Calculated properties

| Formula | Symmetry | lab value | Theory | Result |
|---|---|---|---|---|
| Cu2Fe5(PO4)6 | P-1, #2 | - | r2SCAN+U shifted to the HSE06 gap | index of refraction at 589 nm for light polarized 40° from the c-axis 1.79; refractive index at 589 nm nearly normal to the ac plane 1.95; refractive index at 589 nm in a direction 22° from the a axis 2.01 |
| BaZnF6 | R-3m, #166 | - | r2SCAN shifted to the HSE06 gap | ordinary refractive index at 589 nm 2.77; index of refraction along c at a wavelength of 589 nm 3.11 |
| C2H2AgN3 | P-1, #2 | - | r2SCAN+rVV10 shifted to the HSE06 gap | refractive index at 589 nm in a direction 42° from the a axis 1.64; index of refraction at 589 nm for light polarized 45° from the c-axis 1.91; refractive index at 589 nm in another direction 45° from the c axis 1.92 |
| ZnInF5·7H2O | P-1, #2 | - | r2SCAN+rVV10 shifted to the HSE06 gap | refractive index at 589 nm for light polarized at 28° to b 1.44; index of refraction at 589 nm for light polarized 40° from the c-axis 1.44; refractive index at 589 nm in a direction 23° from the a axis 1.46 |
| RbBiZnS3 | P21/m | - | r2SCAN shifted to the HSE06 gap with spin–orbit coupling | index of refraction at 589 nm for light polarized 17° from the c-axis 2.50; refractive index at 589 nm in a direction 32° from the a axis 2.94; refractive index n along [010] at λ = 589 nm 3.07 |
| MgCoMn3O8 | C2/m, #12 | - | r2SCAN+U shifted to the HSE06 gap | refractive index (589 nm, nearly ⊥ ab plane) 2.06; refractive index n along [010] at λ = 589 nm 2.21; refractive index at 589 nm in a direction 6° from the a axis 2.27 |
| Cu2O | Cmcm, #63 | Cu2O (Pn-3m): refractive index = 2.94 (at 632.8 nm); Cu2O (cuprite, Pn-3m): refractive index = 2.849 (at 671 nm) | r2SCAN shifted to the HSE06 gap | refractive index n_a at 589 nm 2.78; refractive index n along [010] at λ = 589 nm 2.77; index of refraction along c at a wavelength of 589 nm 2.77 |
| LaCrIrO6 | P-31c | - | r2SCAN+U shifted to the HSE06 gap | ordinary refractive index at 589 nm 1.37; index of refraction along c at a wavelength of 589 nm 2.33 |
| Na2PbNiO4 | P2/m, #10 | - | r2SCAN+U shifted to the HSE06 gap | refractive index (589 nm, nearly ⊥ ab plane) 1.98; refractive index n along [010] at λ = 589 nm 2.09; refractive index at 589 nm in a direction 8° from the a axis 2.19 |
| Na8Sb2Po | Immm, #71 | - | r2SCAN+rVV10 shifted to the HSE06 gap | refractive index n_a at 589 nm 3.20; refractive index n along [010] at λ = 589 nm 3.25; index of refraction along c at a wavelength of 589 nm 3.18 |
| CaCuTeO5 | C2/c, #15 | - | r2SCAN shifted to the HSE06 gap | refractive index at 589 nm in a direction 7° from the a axis 1.93; refractive index (589 nm, nearly ⊥ ab plane) 1.96; refractive index n along [010] at λ = 589 nm 2.07 |
| RbLi2Sb | Pmmn, #59 | - | r2SCAN+rVV10 shifted to the HSE06 gap | refractive index n_a at 589 nm 2.82; refractive index n along [010] at λ = 589 nm 3.03; index of refraction along c at a wavelength of 589 nm 2.99 |
| KAgIBr6 | P1, #1 | - | r2SCAN+rVV10 shifted to the HSE06 gap | refractive index at 589 nm for light polarized at 34° to b 1.28; refractive index at 589 nm in a direction 28° from the a axis 1.72; index of refraction at 589 nm for light polarized 17° from the c-axis 3.12 |
| Na2Ca3HfO6 | C2/m, #12 | - | r2SCAN shifted to the HSE06 gap | refractive index n along [010] at λ = 589 nm 1.84; refractive index at 589 nm in a direction 7° from the a axis 1.85; refractive index (589 nm, nearly ⊥ ab plane) 1.87 |
| Ba5In2Al2IrO13Cl | P63/mmc, #194 | - | r2SCAN shifted to the HSE06 gap | ordinary refractive index at 589 nm 2.09; index of refraction along c at a wavelength of 589 nm 2.13 |
| TlGdSe4 | P4/nbm, #125 | - | r2SCAN+rVV10 shifted to the HSE06 gap | ordinary refractive index at 589 nm 3.49; index of refraction along c at a wavelength of 589 nm 3.02 |
| Y3Si6N11 | P4bm | - | r2SCAN shifted to the HSE06 gap | ordinary refractive index at 589 nm 2.20; index of refraction along c at a wavelength of 589 nm 2.16 |
| VSi2O6 | C2/c, #15 | - | r2SCAN+U shifted to the HSE06 gap | index of refraction at 589 nm for light polarized perpendicular to the ab-plane 1.88; refractive index n along [010] at λ = 589 nm 1.93; refractive index n_a at 589 nm 1.98 |
| Ca6GaN5 | P63/mcm, #193 | - | r2SCAN shifted to the HSE06 gap | ordinary refractive index at 589 nm 2.60; index of refraction along c at a wavelength of 589 nm 2.32 |
| Rb2KCoF6 | C2/m, #12 | - | r2SCAN+U shifted to the HSE06 gap | refractive index at 589 nm nearly normal to the bc plane 1.48; refractive index n along [010] at λ = 589 nm 1.49; index of refraction at 589 nm for light polarized 9° from the c-axis 1.50 |
| Rb2PrTmS4 | P2/m, #10 | - | r2SCAN+rVV10 shifted to the HSE06 gap | index of refraction at 589 nm for light polarized perpendicular to the ab-plane 2.18; refractive index n along [010] at λ = 589 nm 2.30; refractive index n_a at 589 nm 2.31 |
| C10H10Cl2N2Si | P-1, #2 | - | r2SCAN+rVV10 shifted to the HSE06 gap | refractive index at 589 nm in a direction 31° from the a axis 1.67; refractive index at 589 nm for light polarized at 48° to b 1.92; index of refraction at 589 nm for light polarized 34° from the c-axis 2.12 |
| C16H8F3NS3 | P-1, #2 | - | r2SCAN+rVV10 shifted to the HSE06 gap | refractive index at 589 nm in a direction 28° from the a axis 1.65; refractive index at 589 nm for light polarized at 9° to b 2.17; index of refraction at 589 nm for light polarized 36° from the c-axis 2.34 |
| Li2CeSc2Se6 | C2/m, #12 | - | r2SCAN shifted to the HSE06 gap | index of refraction at 589 nm for light polarized perpendicular to the ab-plane 2.75; refractive index n_a at 589 nm 3.24; refractive index n along [010] at λ = 589 nm 3.27 |
| C20H26O16Zn2 | P-1 | - | r2SCAN+rVV10 shifted to the HSE06 gap | refractive index at 589 nm in a direction 22° from the a axis 1.53; refractive index at 589 nm for light polarized at 24° to b 1.86; index of refraction at 589 nm for light polarized 39° from the c-axis 1.86 |
| C7H3ClN4 | P21/c, #14 | - | r2SCAN+rVV10 shifted to the HSE06 gap | refractive index n along [010] at λ = 589 nm 1.81; refractive index at 589 nm in a direction 3° from the a axis 1.91; refractive index (589 nm, nearly ⊥ ab plane) 2.54 |
| Sr2(O2)Br3 | C2/m, #12 | - | r2SCAN+rVV10 shifted to the HSE06 gap | refractive index at 589 nm in a direction 18° from the a axis 1.72; index of refraction at 589 nm for light polarized 18° from the c-axis 1.74; refractive index n along [010] at λ = 589 nm 1.79 |
| YVO2(SeO3)2 | Aem2, #39 | - | r2SCAN shifted to the HSE06 gap | refractive index n_a at 589 nm 2.06; refractive index n along [010] at λ = 589 nm 2.51; index of refraction along c at a wavelength of 589 nm 2.09 |
| K2Ni(CO3)2·4H2O | P21/c, #14 | - | r2SCAN+U+rVV10 shifted to the HSE06 gap | refractive index at 589 nm nearly normal to the bc plane 1.53; refractive index n along [010] at λ = 589 nm 1.56; index of refraction at 589 nm for light polarized 7° from the c-axis 1.60 |
| TlAgSeO4 | I-4, #82 | - | r2SCAN shifted to the HSE06 gap | ordinary refractive index at 589 nm 1.95; index of refraction along c at a wavelength of 589 nm 2.04 |
| C22H36CdN6O10S4 | P-1 | - | r2SCAN+rVV10 shifted to the HSE06 gap | refractive index at 589 nm in a direction 27° from the a axis 1.71; refractive index at 589 nm for light polarized at 47° to b 1.79; index of refraction at 589 nm for light polarized 41° from the c-axis 1.98 |
| RbKMg2Bi2 | P4mm, #99 | - | r2SCAN+rVV10 shifted to the HSE06 gap | ordinary refractive index at 589 nm 3.60; index of refraction along c at a wavelength of 589 nm 3.49 |